DFT results

Compound  Symmetry  System  Method  Result
Hg3ZnS2Te2  P3m1  -  SevenNet-0 (machine-learned potential)  minimum optical phonon frequency ω_min at the Γ point (imaginary modes negative) 16.22 cm^-1
trigonal SrCu₂GeS₄  P3₂21  uniaxial strain ε = +1.5% along [112̄0]  SevenNet-l3i5 (machine-learned potential)  strain energy 0.896 meV per atom; uniaxial normal stress (compression negative) 0.908 GPa
BaRhO6Br  P312  -  HSE  computed minimum vertical band gap 2.090 eV
trirutile MgBi₂O₆  -  -  HSE  strong optical absorption onset E_onset at 10 μm⁻¹ 3.014 eV; optical reflectivity at a wavelength of 589 nm 17.06 %; real refractive index (589 nm) 2.390; k at 589 nm 0.186; real refractive index (193 nm) 1.912; k at 193 nm 0.731